Simulation summary

[LAK on r2SCAN geometries] In-Ga-Zn oxide (amorphous, 2:3:1 metal atomic ratio), O atom (bonded to 2 In and 1 Ga; 3.44 Å from the defect) at an O vacancy (charge 0; the missing O was bonded to 2 In and 2 Ga; nearest metals Ga at 1.6 Å, In at 2.0 Å, In at 2.2 Å, Ga at 2.2 Å and Zn at 3.5 Å) (remark: such values missed their lab check; a learned potential made the glass): quadrupole coupling C_Q of ¹⁷O = 5.79 MHz
[r²SCAN] In-Ga-Zn oxide (amorphous, 1:4:1 metal atomic ratio), O atom (bonded to 1 In and 2 Ga at 1.81 to 2.13 Å), defect-free, melt-quenched sample 4 (remark: such values missed their lab check; a learned potential made the glass): quadrupole coupling C_Q of ¹⁷O = 6.52 MHz, field-gradient asymmetry η = 0.46
[r²SCAN] a-InGaO (In:Ga = 1:5), O atom (bonded to 3 Ga; 2.02 Å from the defect) at interstitial H (charge +1; as a hydroxyl; nearest metals Ga at 2.4 Å, Ga at 2.5 Å, Ga at 2.7 Å, Ga at 2.7 Å and In at 3.5 Å) (remark: such values missed their lab check; a learned potential made the glass; includes a lasting rearrangement of the glass): quadrupole coupling C_Q of ¹⁷O = 4.79 MHz, field-gradient asymmetry η = 0.25
[LAK on r2SCAN geometries] a-InGaO (In:Ga = 1:2), O atom (bonded to 2 In and 2 Ga; 2.63 Å from the defect) at an O vacancy holding two H (charge +2; as one H on metal and a hydroxyl; the missing O was bonded to 3 Ga; nearest metals Ga at 1.8 Å, Ga at 2.3 Å, Ga at 2.7 Å, Ga at 3.0 Å and Ga at 3.0 Å) (remark: such values missed their lab check; a learned potential made the glass): quadrupole coupling C_Q of ¹⁷O = -0.88 MHz